Calculated properties

crystal & symmetry & experiment & functional & remark & net spin moment [μB per atom] \\
\hline
Fe3Ni12Ge & P4/mmm & - & r2SCAN meta-GGA & the magnetic order is undecided & 1.06 \\
Ni3VTe4 & P-3m1 & - & r2SCAN meta-GGA & - & 0.18 \\
Ta3O8 & Pmma & - & r²SCANh & - & 0.09 \\
LaPtCuGe2 & P4/nmm & - & r2SCAN meta-GGA & - & 0.00 \\
Sr5FeMo4O15 & C2/m & - & r2SCAN meta-GGA & the magnetic order is undecided & 0.00 \\
TlSmS2 & R-3m & - & r²SCAN+rVV10 & 4f moments left out & 0.00 \\
Sr3Al2O6 & I4/mmm & - & r²SCAN+rVV10 & - & 0.00 \\
CaCu2O2 & I4_1/amd & - & r²SCAN+rVV10 & - & 0.00 \\
tetradymite (Bi2Te2S) & - & - & rev-vdW-DF2 & - & 0.00 \\
MgMnGe & P-62m & - & r2SCAN meta-GGA & - & 0.00 \\
In2S3 & Imm2 & - & r²SCAN+rVV10 & - & 0.00 \\
Na6CeO5 & Cmcm & - & r2SCAN meta-GGA & - & 0.00 \\
InAsS3 & Cm & - & rev-vdW-DF2 & - & 0.00 \\
Ca2Ni5Cu12 & R-3m & - & r2SCAN meta-GGA & - & 0.04 \\
YCo2Si & Cmcm & - & r2SCAN meta-GGA & - & 0.00 \\
palmierite-type Ba3Nb2O8 & - & - & HSE06 hybrid DFT & - & 0.00 \\
RbCr3S5 & C2/m & - & r2SCAN meta-GGA & the magnetic order is undecided & 0.00 \\
Mn3Se2S4 & P2_1/c & - & r2SCAN meta-GGA & - & 0.00 \\
FePt2Be & I4/mmm & - & r2SCAN meta-GGA & - & 0.99 \\
LuCo2 & Fd-3m & - & DFT-LDA & - & 0.00 \\
Sr2(O2)F2 & C2/m & - & HSE06+D3 & - & 0.00 \\
Nb2V3Si & P6_3/mmc & - & r2SCAN meta-GGA & - & 0.00 \\
Ti4GaN2 & Cmcm & - & r2SCAN meta-GGA & - & 0.00 \\
thiospinel CuCr2S4 & - & saturation moment per atom 0.654 μB (normal spinel) & r2SCAN meta-GGA & - & 0.73 \\